Computed values

| crystal | symmetry | system | experiment | functional | remark | result |
|---|---|---|---|---|---|---|
| HfSeTe | - | atomically thin sheet, +3% in-plane biaxial strain | - | DFT-PBE | - | lowest optical phonon at the zone centre (negative if imaginary) 76.71 cm⁻¹ |
| KNbO2S | P4mm | +1.5% biaxial strain in the (001) plane | - | PW91 | - | calculated smallest direct gap 1.802 eV |
| ZnSnAsSb | R3m | -2% uniaxial strain along [1-100] | - | PET-OMAD-S (machine-learned potential) | - | energy relative to the unstrained cell 2.450 meV/atom; uniaxial stress, positive in tension -1.407 GPa |
| IrRh₂Co₃ | Cm | [010], [001] shear strain component = +4.5% | - | DFT (LDA) | - | net moment 0.8 μB/atom |
| MgZnSe₂ | Pmn2₁ | - | - | DFT-PBEsol | - | volume 24 Å³/atom |
| Pt₂AgZn | Pmmm | - | - | DFT-r2SCAN | without LO-TO splitting | top optical phonon 194 cm-1 |
| Li2TaNbO6 | R3 | - | - | DFT-HSE06 | - | calculated band gap 4.9 eV |
| wurtzite ZnTe | P6₃mc | - | ZnTe (F-43m): Poisson's ratio 0.31, longitudinal speed of sound 3.8 km/s (298 K); ZnTe (cubic, F-43m): Debye temperature 225 K (single crystal) | DFT-PBEsol | - | elastic constant C33 99.99 GPa; elastic constant C44 19.52 GPa; Poisson's ratio (Hill average) 0.297; longitudinal speed of sound in a polycrystal 3.782 km/s; transverse speed of sound in a polycrystal 2.034 km/s; elastic Debye temperature 222.8 K |